Mo1 P4 Ta2 W1 in Amm2 by PW91 -> density of electronic states g(E) within roughly 0.4 eV on either side of the Fermi level 0.345 states/eV per atom
Si2 Ti1 Zr1 in Pmc21, silicon-site indium (next to 2 Si, 3 Ti and 4 Zr), 1 out of 16 by DFT (PBEsol) -> density of electronic states g(E) within roughly 0.4 eV on either side of the Fermi level 0.396 states/eV per atom
BaPtP in P213, K substituting for Ba, 12.5% K by DFT (PBE) (remark: doubtful: the average over energy may be far from the value at the Fermi level itself, and can even change the other way) -> density of electronic states g(E) within roughly 0.4 eV on either side of the Fermi level 0.399 states/eV per atom
Pt1 Se4 Ti1 in P-3m1, selenium-site arsenic (next to 3 Ti), 25% As substitution by LDA (VWN) -> density of electronic states g(E) within roughly 0.4 eV on either side of the Fermi level 0.383 states/eV per atom
Ge2 Hf3 in P4/mbm by r2SCAN meta-GGA -> density of electronic states g(E) within roughly 0.4 eV on either side of the Fermi level 0.582 states/eV per atom
Al6 Ta1 Ti1 in Cmmm, neutral vacancy on the tantalum sublattice, supercell of 32 atoms by DFT (PBE) -> density of electronic states g(E) within roughly 0.4 eV on either side of the Fermi level 0.323 states/eV per atom
pyrite-type palladium diantimonide, neutral antimony-on-palladium antisite defect, supercell of 24 atoms by optB88-vdW -> density of electronic states g(E) within roughly 0.4 eV on either side of the Fermi level 0.384 states/eV per atom
PtPdGe2 in Pmn21 by DFT (PBE) -> density of electronic states g(E) within roughly 0.4 eV on either side of the Fermi level 0.308 states/eV per atom
BaHg in Pm-3m, neutral Hg vacancy, 32-atom cell by DFT (PBE) -> density of electronic states g(E) within roughly 0.4 eV on either side of the Fermi level 0.837 states/eV per atom
Nb1 Si4 Ta3 in Pmm2 by rSCAN -> density of electronic states g(E) within roughly 0.4 eV on either side of the Fermi level 0.393 states/eV per atom
Au3 Pt5 in I4/mmm, gold-site silver (next to 4 Au and 8 Pt), 1 out of 12 by DFT (PBE) -> density of electronic states g(E) within roughly 0.4 eV on either side of the Fermi level 0.918 states/eV per atom
Hf1 O4 V1 in Cmmm, hafnium-site tantalum, 1 out of 4 by AM05 (remark: doubtful) -> density of electronic states g(E) within roughly 0.4 eV on either side of the Fermi level 0.473 states/eV per atom, spin polarization near the Fermi level 99.06 %
Li1 Se6 Ti3 in P-3m1, neutral nitrogen at an interstitial site, supercell of 30 atoms by r²SCAN+rVV10 (remark: doubtful) -> density of electronic states g(E) within roughly 0.4 eV on either side of the Fermi level 0.290 states/eV per atom
orthorhombic PdSe2 in Pbca, neutral Li interstitial, 24-atom cell by optB88-vdW -> density of electronic states g(E) within roughly 0.4 eV on either side of the Fermi level 0.590 states/eV per atom
Al2 Sb2 Ti1 Zr1 in F222 by r2SCAN meta-GGA -> density of electronic states g(E) within roughly 0.4 eV on either side of the Fermi level 0.412 states/eV per atom
C1 Si3 in R3m, neutral vacancy on the silicon sublattice (next to 4 Si), supercell of 28 atoms by optB86b-vdW (remark: doubtful) -> density of electronic states g(E) within roughly 0.4 eV on either side of the Fermi level 0.167 states/eV per atom
Cd1 Co1 S2 Sb2 in Pm, sulfur-site phosphorus (next to 2 Cd, 1 Co and 1 Sb), 1 out of 8 by rev-vdW-DF2 -> density of electronic states g(E) within roughly 0.4 eV on either side of the Fermi level 0.382 states/eV per atom
MnFe7N2 in P4/mmm by DFT (PBE) -> density of electronic states g(E) within roughly 0.4 eV on either side of the Fermi level 1.001 states/eV per atom, spin polarization near the Fermi level -39.71 %, largest local magnetic moment (spin contribution) 3.607 μB
Ag1 Au3 in R-3m by DFT-LDA (remark: doubtful) -> density of electronic states g(E) within roughly 0.4 eV on either side of the Fermi level 0.353 states/eV per atom
Nb1 Si4 Ti1 in C2, titanium-site tantalum, 1 out of 5 by DFT (PBE) -> density of electronic states g(E) within roughly 0.4 eV on either side of the Fermi level 0.413 states/eV per atom
N6 Ta3 V1 W2 in Pmm2 by SCAN -> density of electronic states g(E) within roughly 0.4 eV on either side of the Fermi level 0.330 states/eV per atom
Al6 Nb1 Ti1 in P4/mmm by TPSS -> density of electronic states g(E) within roughly 0.4 eV on either side of the Fermi level 0.325 states/eV per atom
tetragonal BaNi2As2 in I4/mmm by DFT (PBEsol) -> density of electronic states g(E) within roughly 0.4 eV on either side of the Fermi level 0.751 states/eV per atom
B2 Nb1 Ti1 in Amm2 by BLYP -> density of electronic states g(E) within roughly 0.4 eV on either side of the Fermi level 0.438 states/eV per atom